{"compound": "freestanding anatase-phase (I41/amd) TiO₂ nanosheet with (101) faces and 6 cation layers", "system": "2×1 cell, bare, doped with 1 Al for Ti and 1 F for O per 39 Å² cell, dopants in the second cation layer", "method": "r2SCAN+rVV10", "remark": "not checked against measurements", "nearest Al–F separation [Å]": 1.88, "avg. bond-vector change (far from dopants) [Å]": 0.01}